Computed values

Calculations on the reaction Rh(EtCp)(cod)* → Rh(cyclo[CCH2CH2CHCHCH2CH2CH])(EtCp)* + H* on Rh(211) precovered with 1.1 (EtCp) per nm² (1.78 nm² cell, cod: 1,5-cyclooctadiene) with r²SCAN+rVV10//rev-vdW-DF2 (remark: the same calculation in rev-vdW-DF2 missed its lab check on clean surfaces' barriers; DFT didn't follow the whole path; the slab's lower magnetic state isn't used; it binds differently on the clean surface) yield an energy of the transition state less that on the clean surface, both relative to the gas of 0.51 eV.

With optB88-vdW//rev-vdW-DF2, we obtain for the reaction Ru(acac)2(CO)2* → Ru(acac)(CO)2* + acac* on Ru(10-15) precovered with 5.9 Al per nm² (1.69 nm² cell, acac: acetylacetonate) (remark: the same calculation in rev-vdW-DF2 missed its lab check on clean surfaces' barriers; the barrier may be too high, as the path starts above the reactants' lowest state; the clean surface was searched harder than the layer; an earlier saddle may be higher; the clean surface's value is doubtful; it binds differently on the clean surface) an energy of the transition state less that on the clean surface, both relative to the gas of -0.74 eV.